{"formula": "Ag1 Pd2 Pt5", "sg": "Amm2", "xc": "WC", "theoretical band gap [eV]": 0.0}
{"formula": "Au1 H5 Na2", "sg": "I4mm", "xc": "TASK", "hole mass (harmonic mean over directions) [m_e]": 0.771}
{"formula": "O4 Pd1 Se1", "sg": "C2/c", "case": "+1.2% uniaxial strain along [100]", "xc": "GGA-PBEsol", "static dielectric constant": 6}
{"formula": "Cd2 Mg1 O6 W1", "sg": "R3", "case": "at 7.5 GPa", "xc": "OFR2", "theoretical smallest direct gap [eV]": 2.684}